First-principles data

Formula & Space group & System & Functional & Average carrier speed at the Fermi level [×10⁵ m/s] \\
\hline
HgPd5Se & P4/mmm, No. 123 & r2SCAN-optimized geometry & r²SCAN + SOC & 4.63 \\